Calculated properties

near-interface V_O–N defect in the a-Al₂O₃/β-Ga₂O₃(2̄01) stack, 1.1 Å into β-Ga₂O₃ from interface 1 | HSE06 (remark: one site in one model; not checked against measurements) | passivation reaction energy (negative if exothermic) exchanging atoms with N2 molecules (Fermi level at mid-gap of β-Ga2O3): 0.88 eV | passivation reaction energy (negative if exothermic) from NH3, releasing 3/2 H2 (Fermi level at mid-gap of β-Ga2O3): 1.99 eV
O vacancy with added N near the Al₂O₃/4H-SiC(0001) interface, depth 0.8 Å in a-Al₂O₃ from interface 1, on Si-face 4H-SiC (0001) | r²SCAN (remark: one site in one model; includes a wider rearrangement of the stack; not checked against measurements) | energy of the passivation reaction with atoms taken from or returned to N₂ molecules, for a Fermi level in the middle of the 4H-SiC band gap (negative when exothermic): -1.84 eV | ΔE_pass for NH₃ → 3/2 H₂ passivation (exothermic < 0), E_F at midgap of 4H-SiC: -0.85 eV
O vacancy with added N near the amorphous Al₂O₃/amorphous InGaZnO₄ interface, at a depth of 6.6 Å in amorphous InGaZnO₄ from interface 2 | r²SCAN (remark: one site in one model; a lower structure may be missing; the defect moves or rebonds away from this site; includes a wider rearrangement of the stack; an unsure charge correction; not checked against measurements) | ΔE_pass relative to N₂ molecules, E_F at mid-gap of a-InGaZnO₄ (negative = exothermic): 0.97 eV | energy of reaction for passivation from NH₃ with 3/2 H₂ given off, Fermi energy at midgap of amorphous InGaZnO₄ (negative = exothermic): 1.96 eV